Computed values

[LC-ωPBE-D3(BJ)/SMD//B3LYP-D4] Si–Si bond rupture in aqueous medium with F⁻ as the etching species (silicon represented by the cluster Si(SiH3)2(OH)–SiH3), no further explicit waters, etchant at 1 mol/L, associative path (remark: this method missed its lab check; with so few waters the separated reactants lie too high, so the etchant seems too reactive): G_rel of the product complex (25 °C, reference: infinitely separated reactants) = -88.8 kJ mol⁻¹
[ωB97M-V/SMD//B3LYP-D4] Ge(SiH3)(OH)2-SiH3 + NH4⁺/F⁻ (aqueous Ge–Si cleavage, SiGe cluster model), 3 further explicit waters, etchant at 1 mol/L, its parts already together, associative path (remark: this method missed its lab check): G_rel of the product complex (25 °C, reference: infinitely separated reactants) = -3.4 kJ mol⁻¹
[ωB97M-V/SMD//B3LYP-D4] Ge(OSiH3)3-SiH3 + HF2⁻(aq) (Ge–Si cleavage, cluster model of SiGe under native oxide), 3 further explicit waters, etchant at 1 mol/L, associative path (remark: this method missed its lab check): G_rel of the product complex (25 °C, reference: infinitely separated reactants) = -32.3 kJ mol⁻¹
[DLPNO-CCSD(T)/CBS//B3LYP-D4 plus ωB97M-V/SMD solvation] the aqueous cleavage of the Si-N bond of Si(NH2)2F-NH2 (a cluster model of silicon nitride) by water, 3 further explicit waters, in pure water, associative path (remark: this method missed its lab check): G_rel of the product complex (25 °C, reference: infinitely separated reactants) = -68.1 kJ mol⁻¹
[PBE0-D3(BJ)/SMD//B3LYP-D4] the aqueous cleavage of the Si-Si bond of Si(SiH3)F2-SiH3 (a cluster model of silicon) by water (helped by HF), 3 further explicit waters, etchant at 1 mol/L, associative path (remark: this method missed its lab check): G_rel of the product complex (25 °C, reference: infinitely separated reactants) = -77.5 kJ mol⁻¹
[LC-ωPBE-D3(BJ)/SMD//B3LYP-D4] H2O2-mediated Sn–O bond scission in the SnO2 model cluster Sn(OH)3-OSn(OH)3 in water without cleavage of the etchant's O–O bond, 3 further explicit waters, etchant at 1 mol/L, a path on which the metal first binds the new group (remark: this method missed its lab check; includes the metal's uptake of water; the metal may hold too few waters; forms with a further bridge, which can be much lower, were left out): G_rel of the product complex (25 °C, reference: infinitely separated reactants) = -25.5 kJ mol⁻¹
[LC-ωPBE-D3(BJ)/SMD//B3LYP-D4] Sn–O bond cleavage in Sn(OH)3-OSn(OH)3 (SnO2 cluster model) by HO2⁻ in aqueous solution with the anion's O–O bond left intact, 3 further explicit waters, etchant at 1 mol/L, a path on which the metal first binds the new group (remark: this method missed its lab check; includes the metal's uptake of water; the metal may hold too few waters; forms with a further bridge, which can be much lower, were left out): G_rel of the product complex (25 °C, reference: infinitely separated reactants) = -88.9 kJ mol⁻¹
[LC-ωPBE-D3(BJ)/SMD//B3LYP-D4] aqueous-phase reaction Si(GeH3)2(OH)-SiH3 + OH⁻ (Si–Si cleavage, SiGe cluster model), 3 further explicit waters, etchant at 1 mol/L, associative path (remark: this method missed its lab check): G_rel of the product complex (25 °C, reference: infinitely separated reactants) = -82.5 kJ mol⁻¹